First-principles data

Task: estimate the r2SCAN+rVV10 result for a C atom (bonded to 2 F and C, and to O of the surface) of intact adsorbed hexafluorobutadiene on bare (100) face of MgO (coverage 0.71 per nm²) (remark: at best metastable, as a reacted form is lower).
Answer: d_min(C–F) 1.41 Å, length of the longest carbon–fluorine bond 1.44 Å, d(C–C) 1.46 Å, C–O bond length to the surface 1.35 Å and height above the topmost non-hydrogen atom of the adsorbate-free surface 1.6 Å